DFT results

Crystal  Space group  Method  Remark  Compression modulus [GPa]  observed
InN5Sc3Y  Imm2  PBEsol  -  194  -
CuAg2TeS3Cl  Cm  PET-OMat-S+D3(BJ) (machine-learned potential)  -  46  -
lanthanum scandate (LaScO3)  C2/m  LDA  -  148  -
manganese (Mn)  Fm-3m  LDA  doubtful  332  Mn (cubic, I-43m): bulk modulus 125 GPa (293 K, adiabatic)
HfCoSi  F-43m  PBEsol  -  166  -
C4TaW3  Pm-3m  PET-OMAD-S (machine-learned potential)  -  352  -
ordered Ba0.5Sr0.5  Pm-3m  PET-OMAD-S (machine-learned potential)  -  10  -
gallium antimonide-I  -  PET-MAD-S 1.6 (machine-learned potential)  -  49  bulk modulus 57 GPa (zincblende)
SrBiSbO6  P312  PBEsol  -  88  -
CSi2Sn  I-42d  LDA  -  121  -
CdGaInSe4  I-4  PET-OMAD-S (machine-learned potential)  -  32  -
ordered Ta0.5Nb0.5P  Imm2  PET-MAD-S 1.6 (machine-learned potential)  -  170  -